DFT results

Pd2CoNiGe2Si2 (Pm), 2 + 2 superlattice by GGA-PBE (remark: doubtful: it includes the strain energy of another functional's geometry) => formation enthalpy -0.37 eV/atom
GeSb₂S₄, freestanding sheet by LDA => formation enthalpy -0.28 eV/atom
CsSnBrI2 perovskite (P4/mmm) by PW91+SOC (remark: doubtful: it includes the strain energy of another functional's geometry) => formation enthalpy -1.14 eV/atom
ScAlIn₂N₄ (P2/c), superlattice period 2 + 2 by PET-OMat-S (machine-learned potential) => formation enthalpy -0.57 eV/atom
Sn2Ge2SSe3 (Pm), 4 + 4 superlattice by rev-vdW-DF2 => formation enthalpy -0.38 eV/atom
IrCu3 (R-3m) by r2SCAN+rVV10 (remark: doubtful: it includes the strain energy of another functional's geometry) => formation enthalpy 0.08 eV/atom
TiVO₄ (Pnc2) by GGA-PBEsol => formation enthalpy -2.77 eV/atom
HfZrCN (C2/m), 1 + 1 superlattice by WC => formation enthalpy -1.65 eV/atom